Bi2CN17 in P1, close pair by DFT (LDA) (remark: doubtful: it includes the strain energy of another functional's geometry) => binding energy E_b of the defect pair (negative for attraction) -1.770 eV
Mg₂Hg₃Zn₂SbTe₆ in P1, triclinic, large pair separation by optB88-vdW (remark: doubtful: it includes the strain energy of another functional's geometry) => binding energy E_b of the defect pair (negative for attraction) 0.292 eV
Hf8Zr2C7N in Pm, middle pair by DFT-PBEsol (remark: doubtful) => binding energy E_b of the defect pair (negative for attraction) 0.029 eV
Ta3Mo3S5NSe6, sheet, close pair by DFT-HSE06 (remark: doubtful: it includes the strain energy of another functional's geometry) => binding energy E_b of the defect pair (negative for attraction) -0.898 eV
Ga12Al6O2N13As3 in Cm, close pair by DFT (LDA) (remark: doubtful: it includes the strain energy of another functional's geometry) => binding energy E_b of the defect pair (negative for attraction) -0.997 eV
Ba₇LaBi₂Se₄ in P1, triclinic, large pair separation by HISS (remark: doubtful: it includes the strain energy of another functional's geometry) => binding energy E_b of the defect pair (negative for attraction) -0.117 eV
YMgZn₁₁ in P1, triclinic, closely spaced impurity pair by vdW-DF (remark: doubtful: it includes the strain energy of another functional's geometry) => binding energy E_b of the defect pair (negative for attraction) 0.116 eV
Ga₂Al₉InP₆Sb₆ in P1, triclinic, closely spaced impurity pair by HISS (remark: doubtful: it includes the strain energy of another functional's geometry) => binding energy E_b of the defect pair (negative for attraction) 0.034 eV
Hf2Zr16Zn3N3 in P1, middle pair by DFT-HSE06 (remark: doubtful: it includes the strain energy of another functional's geometry) => binding energy E_b of the defect pair (negative for attraction) 0.060 eV
Sr₄Pt₂Cu₆PbAs₇ in Cm, monoclinic, large pair separation by HSE12s (remark: doubtful: it includes the strain energy of another functional's geometry) => binding energy E_b of the defect pair (negative for attraction) 0.164 eV
Pt₃Pd₃S₁₁Cl in Cm, monoclinic, closely spaced impurity pair by HSE06+D3(BJ) (remark: doubtful: it includes the strain energy of another functional's geometry) => binding energy E_b of the defect pair (negative for attraction) 0.250 eV
WAu₉Sn₂ in P1, triclinic, closely spaced impurity pair by DFT-r2SCAN (remark: doubtful: the reference from which the result counts may be unsound) => binding energy E_b of the defect pair (negative for attraction) -1.363 eV
Ga₁₃Si₂Al₅B₅As₂₅ in P1, triclinic, closely spaced impurity pair by GFN1-xTB (tight binding) (remark: doubtful: this method may have relaxed the cell to another structure than the given one) => binding energy E_b of the defect pair (negative for attraction) -0.178 eV
Ti₆RuSi₁₁ in P1, triclinic, middle pair by DFT-HSE06 (remark: doubtful: it includes the strain energy of another functional's geometry) => binding energy E_b of the defect pair (negative for attraction) -0.570 eV
Co₇Al₁₁Ge in P1, triclinic, middle pair by PET-OMAD-S (machine-learned potential) => binding energy E_b of the defect pair (negative for attraction) 0.213 eV
Gd₆AsO₈ in Cm, monoclinic, large pair separation by HSE12s (remark: doubtful: it includes the strain energy of another functional's geometry) => binding energy E_b of the defect pair (negative for attraction) -5.529 eV
Bi₆O₃GeS₅ in Cmme, orthorhombic, middle pair by r2SCAN+rVV10 (remark: doubtful: the cells may differ in a second way, such as a distortion that only some of them made, so their differences needn't come from the stated change) => binding energy E_b of the defect pair (negative for attraction) 0.071 eV
Hf₇TiZn₂Ge₂C₄ in P3m1, trigonal, middle pair by r2SCAN+SOC (remark: doubtful: it includes the strain energy of another functional's geometry) => binding energy E_b of the defect pair (negative for attraction) 0.014 eV
Zr₆Si₂O₁₅F in P1, triclinic, middle pair by PET-OMat-S+D3(BJ) (machine-learned potential) => binding energy E_b of the defect pair (negative for attraction) 2.040 eV
Ag₁₁AuSn₄ in Pm, monoclinic, closely spaced impurity pair by HSE03 (remark: doubtful: it includes the strain energy of another functional's geometry) => binding energy E_b of the defect pair (negative for attraction) 0.039 eV
Al2Fe25 in R-3m, far pair by DFT-PBEsol (remark: doubtful: the cells may differ in a second way, such as a distortion that only some of them made, so their differences needn't come from the stated change) => binding energy E_b of the defect pair (negative for attraction) 0.276 eV
In₉Ga₃SbSe₁₁ in Cm, monoclinic, closely spaced impurity pair by r2SCAN+D4 (remark: doubtful: the reference from which the result counts may be unsound) => binding energy E_b of the defect pair (negative for attraction) -0.296 eV
HfNi7Mn8 in I4/mmm, close pair by MACE-MPA-0 (machine-learned potential) => binding energy E_b of the defect pair (negative for attraction) -0.080 eV
Ga19Sn2P15Sb6 in Cm, close pair by r2SCAN+rVV10 => binding energy E_b of the defect pair (negative for attraction) -0.008 eV